[CHGNet 0.3.0 (machine-learned potential)] AlGa3N4 (Pm-3m): mixing enthalpy with respect to Fm-3m AlN and Fm-3m GaN = 16.92 meV per atom